transition-state theory on ωB97M-V//r²SCAN+rVV10 run on amorphous Si3N4 surface with 4.3 NH2 nm⁻² and 4.3 NH nm⁻², MoO2Cl2 adsorbed on a full inhibitor layer of CF3COOH (bound by CF3COOH + NH2* → C2O2F3* + NH3; 3.4 per nm²), slab cell with a surface area of 1.16 nm² (remark: not checked against measurements; one patch of a glass that a learned potential made; the slab has a lower form; with estimated vibrations) finished: Arrhenius parameter Ea of molecular desorption at 400 °C = 0.80 eV, lg(k_des/s⁻¹), molecular desorption, T = 250 °C = 10.0, lg(k_des/s⁻¹), molecular desorption, T = 400 °C = 11.7, lg(k_des/s⁻¹), molecular desorption, T = 550 °C = 12.8
transition-state theory on rev-vdW-DF2//r²SCAN+rVV10 run on clean (0001) surface of ruthenium, tricarbonyl(trimethylenemethane)ruthenium adsorbed, slab cell with a surface area of 1.01 nm² (remark: this method missed its lab check on desorption; the adsorbed molecule has a nearly broken bond) finished: Arrhenius parameter Ea of molecular desorption at 250 °C = 3.66 eV, lg(k_des/s⁻¹), molecular desorption, T = 150 °C = -24.7, lg(k_des/s⁻¹), molecular desorption, T = 250 °C = -16.3, lg(k_des/s⁻¹), molecular desorption, T = 350 °C = -10.7, lg(k_des/s⁻¹), molecular desorption, T = 450 °C = -6.7
transition-state theory on optB88-vdW//r²SCAN+rVV10 run on amorphous SiO2 with 4.1 OH per nm², MoCl5 adsorbed on a full inhibitor layer of ethanol (bound by EtOH + OH* → C2H5O* + H2O; 3.4 per nm²), 1.45 nm² cell (remark: not checked against measurements; one patch of a glass that a learned potential made; the slab has a lower form; with estimated vibrations) finished: Arrhenius parameter Ea of molecular desorption at 400 °C = 0.71 eV, lg(k_des/s⁻¹), molecular desorption, T = 250 °C = 9.7, lg(k_des/s⁻¹), molecular desorption, T = 400 °C = 11.2, lg(k_des/s⁻¹), molecular desorption, T = 550 °C = 12.2
transition-state theory on rev-vdW-DF2//r²SCAN+rVV10 run on bare W(110), HfCl4 adsorbed on a full inhibitor layer of HCOOH (bound by HCOOH → CHO2* + ½ H2; 7.4 per nm²), 1.48 nm² cell (remark: not checked against measurements; with estimated vibrations) finished: Arrhenius parameter Ea of molecular desorption at 250 °C = 1.37 eV, lg(k_des/s⁻¹), molecular desorption, T = 150 °C = 2.0, lg(k_des/s⁻¹), molecular desorption, T = 250 °C = 5.1, lg(k_des/s⁻¹), molecular desorption, T = 350 °C = 7.2